crystal  method  hole barrier from the first layer into the second [eV]  calculated first layer's gap [eV]  calculated second layer's gap [eV]
Zn0.5625Mg0.4375S0.1875Se0.8125/GaAs0.1875P0.75Sb0.0625 on Ge(110)  HSE06 with spin–orbit coupling  -1.224  2.894  1.594